First-principles data

* BaSrCd$_4$O$_6$ (space group C2/m, No. 12): r2SCAN meta-GGA effective mass of electrons 0.25 m0